Q: What does HSE give for La3SbN2 [Pmmn]?
A: The calculated band-gap energy is 0.22 eV.

Q: What does r²SCAN give for Hf2Ti3N5 [R-3m]?
A: The magnetic moment per atom is 0.00 μ_B/atom.

Q: What does r²SCAN give for aluminium antimonide [No. 216]?
A: The ion-clamped dielectric constant (r²SCAN) is 10.21.
In the lab, it shows an electronic permittivity of 10.24 (300 K).

Task: estimate the r²SCAN result for PtZn7Ge8As12P4 [No. 1].
Answer: ΔH_f -0.21 eV/atom

Task: estimate the r²SCAN result for the (021) surface of TiGeSi [Cmcm].
Answer: specific surface energy 1.15 J/m^2

Q: What does r²SCAN give for Y5Hf3N8 [No. 166]?
A: The volume per atom is 13.3 Å³/atom.

Task: estimate the RPBE result for the (01-12) facet of CoAuSn2 [No. 164] (without spin polarization).
Answer: WF 4.29 eV

Q: What does r²SCAN give for Mn2NiPtSb2 [No. 160]?
A: The magnetic moment per atom is 1.38 μ_B/atom.

Q: What does the study of doping limits (r2SCAN, against HSE06's band edges) give for zinc tungsten oxide [No. 13]?
A: The n-type pinning energy below the CBM is 0.01 eV, the Fermi-level limit for hole doping, measured upward from the top of the valence band is 1.57 eV and the lower of the n-type and p-type doping limits is 0.01 eV.

Q: What does HSE give for BeCdGe2As4 [No. 121]?
A: The calculated band-gap energy is 0.21 eV.

Task: estimate the r²SCAN result for Ca3Ir [No. 62].
Answer: elongation of the equilibrium crystal shape 1.28, equilibrium crystal shape (ECS) flatness 1.11, Wulff area ratio A_{hkl}/A_total for the dominant form 23 %, surface energy weighted by Wulff facet area fractions 0.67 J/m^2, energy of formation for a particle 5 nanometres in size -0.175 eV/atom and Wulff crystal sphericity 0.95

Task: estimate the r2SCAN+U result for MnGeO4 [No. 109].
Answer: calculated density 5.70 g cm⁻³ and decomposition energy ΔE_d (compound minus competing phases) 1 meV atom⁻¹